α-cristobalite SiO2(101) with 4.9 single silanols per nm², band of the bend of OH bonded to Hf and Si (one mode per cell) at the reacting site before the step O-Hf(NEtMe)(OH)2* + H2O → O-Hf(OH)3* + HNEtMe (earlier: Hf(NEtMe)4 binds at O-H and loses NEtMe as HNEtMe, then H2O replaces the grafted group's NEtMe with OH, releasing HNEtMe (twice)), 1.6 nm² cell by r2SCAN+rVV10 (remark: not checked against measurements) => surface-normal component of the infrared intensity per cell 31 km/mol